Calculated properties

Within Boltzmann equation in r2SCAN+rVV10, CuTlS (#129) (temperature: 300) is found to have a mean fractional phonon linewidth at T = 300 K from r²SCAN Boltzmann transport calculations of 20.40 %.

SnZrRu2 (#225) (temperature: 300) was studied in Boltzmann equation in r2SCAN, where its mean fractional phonon linewidth at T = 300 K from r²SCAN Boltzmann transport calculations equals 0.22 % and its wave-like tunneling fraction of the lattice thermal conductivity at 300 K from the Boltzmann transport equation with r2SCAN equals 0.81 %.

Within Boltzmann equation in r2SCAN, LiNa2K3P18 (#1) (temperature: 300) is found to have a mean fractional phonon linewidth at T = 300 K from r²SCAN Boltzmann transport calculations of 8.28 %.

Within Boltzmann equation in r2SCAN, BiSnRb (#62) (temperature: 300) is found to have a mean fractional phonon linewidth at T = 300 K from r²SCAN Boltzmann transport calculations of 8.40 %.

Within Boltzmann equation in r2SCAN, In11AuRb8 (#167) is found to have a mean fractional phonon linewidth at T = 300 K from r²SCAN Boltzmann transport calculations of 22.00 %.

BeB38As38Te (#143) (temperature: 300) was studied in Boltzmann equation in r2SCAN, where its mean fractional phonon linewidth at T = 300 K from r²SCAN Boltzmann transport calculations equals 0.03 %.

CoBe3S4 (#215) (temperature: 300) was studied in Boltzmann equation in r2SCAN, where its mean fractional phonon linewidth at T = 300 K from r²SCAN Boltzmann transport calculations equals 0.39 % and its wave-like tunneling fraction of the lattice thermal conductivity at 300 K from the Boltzmann transport equation with r2SCAN equals 0.49 %.

Within Boltzmann equation in r2SCAN, FeCoSe2 (#115) (temperature: 300) is found to have a mean fractional phonon linewidth at T = 300 K from r²SCAN Boltzmann transport calculations of 0.94 % and a wave-like tunneling fraction of the lattice thermal conductivity at 300 K from the Boltzmann transport equation with r2SCAN of 0.34 %.

Zn7HgCs28P14 (#148) was studied in Boltzmann equation in r2SCAN, where its mean fractional phonon linewidth at T = 300 K from r²SCAN Boltzmann transport calculations equals 10.34 %.

Within Boltzmann equation in r2SCAN+rVV10, KLi4Mg2Bi2Sb (R3m) (temperature: 300) (remark: relaxed again to a volume 9% larger than its try's) is found to have a mean fractional phonon linewidth at T = 300 K from r²SCAN Boltzmann transport calculations of 11.05 %.

Within Boltzmann equation in r2SCAN+rVV10, VMg3Se4 (#221) (temperature: 300) is found to have a mean fractional phonon linewidth at T = 300 K from r²SCAN Boltzmann transport calculations of 1.80 % and a wave-like tunneling fraction of the lattice thermal conductivity at 300 K from the Boltzmann transport equation with r2SCAN of 2.00 %.

K3NaMg2Si2O8 (Pca21) (temperature: 300) was studied in Boltzmann equation in r2SCAN+rVV10, where its mean fractional phonon linewidth at T = 300 K from r²SCAN Boltzmann transport calculations equals 6.40 % and its wave-like tunneling fraction of the lattice thermal conductivity at 300 K from the Boltzmann transport equation with r2SCAN equals 76.00 %.

Within Boltzmann equation in r2SCAN, Zn4B6O13 (I-43m) (temperature: 300) is found to have a mean fractional phonon linewidth at T = 300 K from r²SCAN Boltzmann transport calculations of 0.87 %.

Within Boltzmann equation in r2SCAN, CsB2PO6 (#33) (temperature: 300) is found to have a mean fractional phonon linewidth at T = 300 K from r²SCAN Boltzmann transport calculations of 11.39 %.

VMg3S4 (#139) (temperature: 300) was studied in Boltzmann equation in r2SCAN+rVV10, where its mean fractional phonon linewidth at T = 300 K from r²SCAN Boltzmann transport calculations equals 1.00 % and its wave-like tunneling fraction of the lattice thermal conductivity at 300 K from the Boltzmann transport equation with r2SCAN equals 2.29 %.

ZrTiRu3RhAlSi (R3m) (temperature: 300) was studied in Boltzmann equation in r2SCAN, where its mean fractional phonon linewidth at T = 300 K from r²SCAN Boltzmann transport calculations equals 0.40 % and its wave-like tunneling fraction of the lattice thermal conductivity at 300 K from the Boltzmann transport equation with r2SCAN equals 1.00 %.

vanadium(II) oxide (VO) (#194) (temperature: 300, grain: 2) was studied in Boltzmann equation in r2SCAN, where its mean fractional phonon linewidth at T = 300 K from r²SCAN Boltzmann transport calculations equals 0.76 % and its wave-like tunneling fraction of the lattice thermal conductivity at 300 K from the Boltzmann transport equation with r2SCAN equals 0.22 %.

Within Boltzmann equation in r2SCAN, Zn4CoS5 (I-4) (temperature: 300) is found to have a mean fractional phonon linewidth at T = 300 K from r²SCAN Boltzmann transport calculations of 1.60 % and a wave-like tunneling fraction of the lattice thermal conductivity at 300 K from the Boltzmann transport equation with r2SCAN of 1.00 %.

Mg3Zn3Mn2Mo7ON14 (P3m1) (temperature: 300) was studied in Boltzmann equation in r2SCAN, where its mean fractional phonon linewidth at T = 300 K from r²SCAN Boltzmann transport calculations equals 1.12 % and its wave-like tunneling fraction of the lattice thermal conductivity at 300 K from the Boltzmann transport equation with r2SCAN equals 2.00 %.

LuFrO2 (#61) (temperature: 300) was studied in Boltzmann equation in r2SCAN+rVV10, where its mean fractional phonon linewidth at T = 300 K from r²SCAN Boltzmann transport calculations equals 14.00 %.

In4Te2S (P21212) was studied in Boltzmann equation in r2SCAN+rVV10, where its mean fractional phonon linewidth at T = 300 K from r²SCAN Boltzmann transport calculations equals 8.50 %.

Within Boltzmann equation in r2SCAN, Cd2HgRbTe3 (#136) (temperature: 300) is found to have a mean fractional phonon linewidth at T = 300 K from r²SCAN Boltzmann transport calculations of 10.16 %.

Within Boltzmann equation in r2SCAN, Mo3Ga4Mn2BeZnO16 (#156) (temperature: 300) is found to have a mean fractional phonon linewidth at T = 300 K from r²SCAN Boltzmann transport calculations of 1.42 % and a wave-like tunneling fraction of the lattice thermal conductivity at 300 K from the Boltzmann transport equation with r2SCAN of 4.02 %.

AuAg4Li3Si4P8 (#3) (temperature: 300) was studied in Boltzmann equation in r2SCAN, where its mean fractional phonon linewidth at T = 300 K from r²SCAN Boltzmann transport calculations equals 9.40 %.

Within Boltzmann equation in r2SCAN, oxovanadium(IV) sulfate (VO(SO4)) (#14) (temperature: 300) is found to have a mean fractional phonon linewidth at T = 300 K from r²SCAN Boltzmann transport calculations of 1.27 % and a wave-like tunneling fraction of the lattice thermal conductivity at 300 K from the Boltzmann transport equation with r2SCAN of 5.90 %.

Within Boltzmann equation in r2SCAN, lead tungsten oxide (PbWO4) (#141) (temperature: 300) is found to have a mean fractional phonon linewidth at T = 300 K from r²SCAN Boltzmann transport calculations of 14.33 %.

Sr2Se7O16 (#1) (temperature: 300) was studied in Boltzmann equation in r2SCAN, where its mean fractional phonon linewidth at T = 300 K from r²SCAN Boltzmann transport calculations equals 8.72 %.

VOF3 (R-3) (temperature: 300) was studied in Boltzmann equation in r2SCAN, where its mean fractional phonon linewidth at T = 300 K from r²SCAN Boltzmann transport calculations equals 10.70 %.

2H-MoS2 (P63/mmc) (temperature: 300) was studied in Boltzmann equation in r2SCAN+rVV10, where its mean fractional phonon linewidth at T = 300 K from r²SCAN Boltzmann transport calculations equals 0.20 % and its wave-like tunneling fraction of the lattice thermal conductivity at 300 K from the Boltzmann transport equation with r2SCAN equals 0.00 %.

Al6Ni5O14 (#12) (temperature: 300) was studied in Boltzmann equation in r2SCAN, where its mean fractional phonon linewidth at T = 300 K from r²SCAN Boltzmann transport calculations equals 1.12 % and its wave-like tunneling fraction of the lattice thermal conductivity at 300 K from the Boltzmann transport equation with r2SCAN equals 4.15 %.

SnAu3RbSi2Te6 (#143) (temperature: 300) was studied in Boltzmann equation in r2SCAN+rVV10, where its mean fractional phonon linewidth at T = 300 K from r²SCAN Boltzmann transport calculations equals 10.47 %.

Within Boltzmann equation in r2SCAN, V2NaCsO6 (#15) (temperature: 300) is found to have a mean fractional phonon linewidth at T = 300 K from r²SCAN Boltzmann transport calculations of 8.80 %.